Simulation summary

| compound | symmetry | case | functional | remark | result |
|---|---|---|---|---|---|
| Nd/Al co-doped SrTiO3 perovskite (4 Nd replacing Sr and 4 Al replacing Ti per 8 f.u.) | - | one quasi-random cell, stress-free, space group Cc | DD-PBE0 on r2SCAN+rVV10 geometries | not checked against measurements; 4f levels left out | calculated band gap 4.23 eV |
| vacancy on the Ga site near the interface of Al2SiO5 and GaN (0001) | - | 1.5 Å into the GaN from interface 2, the N face, (000-1), of GaN against Al2SiO5, at a site bonded to 4 N | HISS | one site in one model; the defect moves or rebonds away from this site; includes a wider rearrangement of the stack; not converged with the cell's size; the same calculation in HSE06 missed its lab check | spacing of the (q/q−1) and (q+1/q) charge transition levels, U_eff = ε(q/q−1) − ε(q+1/q), at q = +3 0.67 eV; spacing of the (q/q−1) and (q+1/q) charge transition levels, U_eff = ε(q/q−1) − ε(q+1/q), at q = +2 0.67 eV |
| PtAl2 | Fm-3m | rearranged defect that replaces one Al with C | PBEsol + defect scattering theory | not checked against measurements; less reliable, as a host atom has left its site | residual resistivity per atomic percent in the dilute limit 14.7 μΩ cm per at.% |
| Ti(cyclo[CCHCHCHCH])Cl3* → TiCl3* + cyclo[CCHCHCHCH]* on the Si/Ti-terminated Ti5Si3(0001) surface | - | - | optB88-vdW//rev-vdW-DF2 | the same calculation in rev-vdW-DF2 missed its lab check; a bond is so stretched that an adsorbate may be little more than its pieces; the program warned about an electronic state | ETS − EIS, with the adsorbed reactant as initial state 0.31 eV |
| diffusion of the pair of substitutional S and a vacancy on Si sites along the (131) twin boundary in C54 TiSi2 | - | with a the shortest axis and c the longest | RPBE | not checked against measurements | migration barrier along [10-1] 1.92 eV; in-plane migration barrier perpendicular to [10-1] 2.07 eV; minimum migration barrier over directions, relative to the bulk value 1.04 eV; migration barrier in the easiest direction minus the bulk's, plus the segregation energy -0.29 eV |
| m-zirconia | - | Al_Zr–La_Zr complex, in its lowest form at each charge | DD-r2SCAN | not checked against measurements | lowest eigenvalue of the elastic dipole tensor in charge state -2, with the Fermi level at the VBM (positive for lattice expansion) -0.2 eV; middle eigenvalue of the elastic dipole tensor, charge state -2, EF at the valence band maximum (positive for lattice expansion) 9.3 eV; highest principal component of the elastic dipole tensor, P_max (charge state -2, Fermi level at the valence band maximum, positive for expansion of the host) 24.1 eV |
| Si(100)-2×1 with the dangling bond of every dimer atom saturated by one H | - | etch step (*Si)2(*SiH)Si• + CHF3(g) → (*Si)2(*SiH)SiF + CHF2(g) (the dangling bond taking F from CHF3), 1.18 nm² cell | transition-state theory on rev-vdW-DF2//r2SCAN+rVV10 | r2SCAN+rVV10 missed its lab check on barriers; semilocal DFT tends to lower or remove radicals' barriers | log10 reaction rate (s⁻¹ per free site, from gas, 1 Torr, 25 °C) -10.6; log10 reaction rate (s⁻¹ per free site, from gas, 1 Torr, 250 °C) -4.8; log10 reaction rate (s⁻¹ per free site, from gas, 1 Torr, 600 °C) -1.4; log base 10 of the per-second reaction rate constant of the adsorbed species at 25 °C -2.6; log base 10 of the per-second reaction rate constant of the adsorbed species at 250 °C 4.1 |
| amorphous In-Ga-Zn oxide (In:Ga:Zn = 2:1:2) | - | metal with a share of the trapped electrons at interstitial H (charge -1; with two electrons trapped on metals) | r2SCAN ΔSCF | not checked against measurements; a learned potential made the glass; some sites may ionize in a larger cell; most sites include a lasting rearrangement of the glass; most sites are probably less stable than at charge +1 | Ga 2p binding energy shift scatter (1σ, 4 sites where the selected atom is Ga) 0.26 eV |